Calculated properties

| formula | symmetry | system | functional | workfunction [eV] |
|---|---|---|---|---|
| Nb<sub>4</sub>Au | C2/m | (100) surface, t<sub>film</sub> = 13.4 Å | HSE | 3.46 |